DFT results

At the r²SCAN ΔSCF on r²SCAN+rVV10 geometries level, a surface Ru atom (bonded to 2 H and 9 Ru, and to C of the adsorbate; 0.2 Å above the adsorbate-free surface's top heavy atom) beside reacted hexafluorobutadiene (turned into C4HF6 (with H from the slab, on Ru)) on Ru(0001) with 1 ML of H in fcc sites (θ = 0.99 nm⁻²) (remark: its lab check passed, but had no case like this; other products may be lower) shows an E_B(Ru 3d5/2) (E_F = 0, calibrated to one experimental line) of 279.88 eV, a ΔBE(Ru 3d5/2) vs. the substrate peak of -0.12 eV, a ΔBE_initial(Ru 3d5/2) vs. substrate peak of -0.15 eV and a final-state (screening) contribution to the Ru 3d5/2 binding energy shift from the substrate line of 0.03 eV.